Computed values

compound & method & remark & minimum energy thermochemically required for the reaction at 0 K [eV] \\
\hline
ion-pair production in the gas phase (e + Ir(SiH3)(CO)4 → CO⁺ + Ir(SiH3)(CO)3⁻ + e) & B2GP-PLYP-D3(BJ)//ωB97X-D3(BJ) & not checked against measurements & 13.28 \\